[r2SCAN+rVV10//rev-vdW-DF2] dissociation of adsorbed SiH2I2 into adsorbed SiH2I and adsorbed I on the Si-terminated (111) surface of CoSi2 precovered with 4.0 cyclopentadienyl (Cp) per nm², slab area 1.49 × 10⁻¹⁴ cm² per cell (remark: the same calculation in rev-vdW-DF2 missed its lab check on clean surfaces' barriers; the layer rearranges into a higher form than its reference, and a lower one may exist; the layer has a lower arrangement that the search missed; a lower path may have been missed; no saddle, and the path may rise further): height of the proposed path's energy maximum above the individually adsorbed products = 1.49 eV